| formula | space group | case | functional | remark | result |
|---|---|---|---|---|---|
| BC₃₁ | - | two-dimensional (2D) nanosheet | PBEsol | - | work function Φ 5.03 eV |
| MoSeTe | P6₃mc | two-dimensional (2D) nanosheet, 1 layer thick | r2SCAN | doubtful | electron affinity 3.38 eV |